Calculated properties

Q: What does LDA give for polar orthorhombic (Pca21) ZrO2 with Sc on 9.38% of the cation sites and V on 9.38% of the cation sites (stress-free, one quasi-random Zr26Sc3V3O64 cell, single domain, axis 1 the long one and 3 along the polarization as counted from fluorite) (remark: not checked against measurements)?
A: The elastic stiffness C11 is 234 GPa, the elastic stiffness C22 is 331 GPa, the elastic stiffness C33 is 292 GPa, the elastic stiffness C23 is 87 GPa, the elastic stiffness C13 is 25 GPa and the elastic stiffness C12 is 80 GPa.

Task: estimate the LDA result for Pca2₁ Hf0.5Zr0.5O2 ((111) film at -2% biaxial strain, one quasi-random Hf16Zr16O64 cell, single domain, axis 1 the long one and 3 along the polarization as counted from fluorite) (remark: not checked against measurements).
Answer: elastic stiffness C11 460 GPa, elastic stiffness C22 421 GPa, elastic stiffness C33 384 GPa, elastic stiffness C23 146 GPa, elastic stiffness C13 154 GPa and elastic stiffness C12 200 GPa

Task: estimate the r²SCAN result for Mg-Si co-doped wurtzite AlN with 16.7% Mg and 16.7% Si on the cation sites ((0001) film at -1% biaxial strain, one quasi-random Al32Mg8Si8N48 cell, single domain) (remark: not checked against measurements).
Answer: elastic stiffness C11 392 GPa, elastic stiffness C12 145 GPa, elastic stiffness C13 104 GPa, elastic stiffness C33 373 GPa and elastic stiffness C44 110 GPa

Q: What does LDA give for polar orthorhombic (Pca21) HfO2 with Ca on 6.25% of the cation sites and compensating vacancies on 3.12% of the O sites ((111) film at 0% biaxial strain, one quasi-random Hf30Ca2O62 cell, single domain, axis 1 the long one and 3 along the polarization as counted from fluorite) (remark: not checked against measurements)?
A: The elastic stiffness C11 is 389 GPa, the elastic stiffness C22 is 383 GPa, the elastic stiffness C33 is 385 GPa, the elastic stiffness C23 is 135 GPa, the elastic stiffness C13 is 133 GPa and the elastic stiffness C12 is 162 GPa.

Q: What does r2SCAN+rVV10 give for polar orthorhombic (Pca21) Hf0.5Zr0.5O2 with Ge on 6.25% of the cation sites ((111) film at -1% biaxial strain, one quasi-random Hf15Zr15Ge2O64 cell, single domain, axis 1 the long one and 3 along the polarization as counted from fluorite) (remark: not checked against measurements)?
A: The elastic stiffness C11 is 341 GPa, the elastic stiffness C22 is 390 GPa, the elastic stiffness C33 is 392 GPa, the elastic stiffness C23 is 135 GPa, the elastic stiffness C13 is 106 GPa and the elastic stiffness C12 is 134 GPa.

Task: estimate the PBEsol result for wurtzite Ga0.75Sc0.25N with 8.33% La on the cation sublattice (stress-free, one quasi-random Ga32Sc12La4N48 cell, single domain) (remark: not checked against measurements).
Answer: elastic stiffness C11 239 GPa, elastic stiffness C12 130 GPa, elastic stiffness C13 108 GPa, elastic stiffness C33 210 GPa and elastic stiffness C44 62 GPa

Q: What does HSE06 give for wurtzite AlN with Yb on 33.3% of the cation sites (stress-free, one quasi-random Al32Yb16N48 cell, single domain) (remark: not checked against measurements)?
A: The elastic stiffness C11 is 275 GPa, the elastic stiffness C12 is 136 GPa, the elastic stiffness C13 is 125 GPa, the elastic stiffness C33 is 224 GPa and the elastic stiffness C44 is 87 GPa.

Task: estimate the r²SCAN result for wurtzite Al0.75Sc0.25N with Hf on 4.17% of the cation sites and C on 4.17% of the anion sites (stress-free, one quasi-random Al34Sc12Hf2C2N46 cell, single domain) (remark: not checked against measurements).
Answer: elastic stiffness C11 322 GPa, elastic stiffness C12 150 GPa, elastic stiffness C13 127 GPa, elastic stiffness C33 229 GPa and elastic stiffness C44 107 GPa

Task: estimate the PBEsol result for wurtzite AlN with 6.25% B on the cation sublattice (stress-free, one quasi-random Al45B3N48 cell, single domain) (remark: not checked against measurements).
Answer: elastic stiffness C11 390 GPa, elastic stiffness C12 139 GPa, elastic stiffness C13 110 GPa, elastic stiffness C33 367 GPa and elastic stiffness C44 115 GPa

Task: estimate the PBEsol result for Ca-Hf co-doped wurtzite GaN with 16.7% Ca and 16.7% Hf on the cation sites ((0001) film at -2% biaxial strain, one quasi-random Ga32Ca8Hf8N48 cell, single domain) (remark: not checked against measurements).
Answer: elastic stiffness C11 246 GPa, elastic stiffness C12 129 GPa, elastic stiffness C13 114 GPa, elastic stiffness C33 250 GPa and elastic stiffness C44 53 GPa

Q: What does HSE06 give for polar orthorhombic (Pca21) ZrO2 with Lu on 12.5% of the cation sites and Nb on 12.5% of the cation sites (stress-free, one quasi-random Zr24Lu4Nb4O64 cell, single domain, axis 1 the long one and 3 along the polarization as counted from fluorite) (remark: not checked against measurements)?
A: The elastic stiffness C11 is 276 GPa, the elastic stiffness C22 is 370 GPa, the elastic stiffness C33 is 369 GPa, the elastic stiffness C23 is 115 GPa, the elastic stiffness C13 is 71 GPa and the elastic stiffness C12 is 97 GPa.

Task: estimate the r²SCAN result for polar orthorhombic Hf0.5Zr0.5O2 with Ge substituting for 6.25% of the cations (stress-free, one quasi-random Hf15Zr15Ge2O64 cell, single domain, axis 1 the long one and 3 along the polarization as counted from fluorite) (remark: not checked against measurements).
Answer: elastic stiffness C11 277 GPa, elastic stiffness C22 382 GPa, elastic stiffness C33 386 GPa, elastic stiffness C23 131 GPa, elastic stiffness C13 79 GPa and elastic stiffness C12 109 GPa

Q: What does r²SCAN give for the polar Pca2₁ phase of Hf0.5Zr0.5O2 with 6.25 cat.% Sb and compensating vacancies on 1.56% of O sites (stress-free, one quasi-random Hf15Zr15Sb2O63 cell, single domain, axis 1 the long one and 3 along the polarization as counted from fluorite) (remark: not checked against measurements)?
A: The elastic stiffness C11 is 340 GPa, the elastic stiffness C22 is 362 GPa, the elastic stiffness C33 is 362 GPa, the elastic stiffness C23 is 118 GPa, the elastic stiffness C13 is 102 GPa and the elastic stiffness C12 is 133 GPa.

Q: What does PBEsol give for polar orthorhombic (Pca21) HfO2 with Ti on 6.25% of the cation sites ((001) film at 0% biaxial strain, one quasi-random Hf30Ti2O64 cell, single domain, axis 1 the long one and 3 along the polarization as counted from fluorite) (remark: not checked against measurements)?
A: The elastic stiffness C11 is 361 GPa, the elastic stiffness C22 is 390 GPa, the elastic stiffness C33 is 383 GPa, the elastic stiffness C23 is 124 GPa, the elastic stiffness C13 is 103 GPa and the elastic stiffness C12 is 136 GPa.

Q: What does PBEsol give for Ca-Si co-doped wurtzite GaN with 8.33% Ca and 8.33% Si on the cation sites ((0001) film at -2% biaxial strain, one quasi-random Ga40Ca4Si4N48 cell, single domain) (remark: not checked against measurements)?
A: The elastic stiffness C11 is 331 GPa, the elastic stiffness C12 is 144 GPa, the elastic stiffness C13 is 107 GPa, the elastic stiffness C33 is 362 GPa and the elastic stiffness C44 is 72 GPa.

Task: estimate the LDA result for polar orthorhombic (Pca21) HfO2 with Mg on 3.12% of the cation sites and compensating vacancies on 1.56% of the O sites ((111) film at -2% biaxial strain, one quasi-random Hf31MgO63 cell, single domain, axis 1 the long one and 3 along the polarization as counted from fluorite) (remark: not checked against measurements).
Answer: elastic stiffness C11 451 GPa, elastic stiffness C22 420 GPa, elastic stiffness C33 401 GPa, elastic stiffness C23 148 GPa, elastic stiffness C13 153 GPa and elastic stiffness C12 192 GPa

Q: What does PBEsol give for polar orthorhombic (Pca21) Hf0.5Zr0.5O2 with Nb on 6.25% of the cation sites and N on 3.12% of the anion sites (stress-free, one quasi-random Hf15Zr15Nb2O62N2 cell, single domain, axis 1 the long one and 3 along the polarization as counted from fluorite) (remark: not checked against measurements)?
A: The elastic stiffness C11 is 369 GPa, the elastic stiffness C22 is 386 GPa, the elastic stiffness C33 is 382 GPa, the elastic stiffness C23 is 129 GPa, the elastic stiffness C13 is 112 GPa and the elastic stiffness C12 is 142 GPa.

Task: estimate the PBEsol result for Be-Ti co-doped wurtzite GaN with 8.33% Be and 8.33% Ti on the cation sites (stress-free, one quasi-random Ga40Be4Ti4N48 cell, single domain) (remark: not checked against measurements).
Answer: elastic stiffness C11 328 GPa, elastic stiffness C12 128 GPa, elastic stiffness C13 101 GPa, elastic stiffness C33 350 GPa and elastic stiffness C44 86 GPa

Task: estimate the r²SCAN result for wurtzite Al0.75Sc0.25N with 16.7% Y on the cation sublattice ((0001) film at +3% biaxial strain, one quasi-random Al28Sc12Y8N48 cell, single domain) (remark: not checked against measurements).
Answer: elastic stiffness C11 241 GPa, elastic stiffness C12 122 GPa, elastic stiffness C13 119 GPa, elastic stiffness C33 155 GPa and elastic stiffness C44 110 GPa

Q: What does r²SCAN give for wurtzite Al0.67Sc0.33N with Si on 4.17% of the cation sites and C on 4.17% of the anion sites (stress-free, one quasi-random Al30Sc16Si2C2N46 cell, single domain) (remark: not checked against measurements)?
A: The elastic stiffness C11 is 314 GPa, the elastic stiffness C12 is 150 GPa, the elastic stiffness C13 is 128 GPa, the elastic stiffness C33 is 222 GPa and the elastic stiffness C44 is 104 GPa.

Q: What does PBEsol give for wurtzite GaN with 8.33% In on the cation sublattice ((0001) film at -3% biaxial strain, one quasi-random Ga44In4N48 cell, single domain) (remark: not checked against measurements)?
A: The elastic stiffness C11 is 373 GPa, the elastic stiffness C12 is 169 GPa, the elastic stiffness C13 is 108 GPa, the elastic stiffness C33 is 425 GPa and the elastic stiffness C44 is 80 GPa.

Task: estimate the r2SCAN+rVV10 result for the polar Pca2₁ phase of ZrO2 with 6.25 cat.% Sc and compensating vacancies on 1.56% of O sites ((111) film at -3% biaxial strain, one quasi-random Zr30Sc2O63 cell, single domain, axis 1 the long one and 3 along the polarization as counted from fluorite) (remark: not checked against measurements).
Answer: elastic stiffness C11 418 GPa, elastic stiffness C22 395 GPa, elastic stiffness C33 376 GPa, elastic stiffness C23 135 GPa, elastic stiffness C13 146 GPa and elastic stiffness C12 190 GPa

Task: estimate the PBEsol result for wurtzite AlN with Sr on 12.5% of the cation sites and Ti on 12.5% of the cation sites (stress-free, one quasi-random Al36Sr6Ti6N48 cell, single domain) (remark: not checked against measurements).
Answer: elastic stiffness C11 272 GPa, elastic stiffness C12 128 GPa, elastic stiffness C13 106 GPa, elastic stiffness C33 259 GPa and elastic stiffness C44 78 GPa

Task: estimate the r2SCAN+rVV10 result for wurtzite Ga0.75Sc0.25N with La on 16.7% of the cation sites (stress-free, one quasi-random Ga28Sc12La8N48 cell, single domain) (remark: not checked against measurements).
Answer: elastic stiffness C11 204 GPa, elastic stiffness C12 123 GPa, elastic stiffness C13 111 GPa, elastic stiffness C33 208 GPa and elastic stiffness C44 54 GPa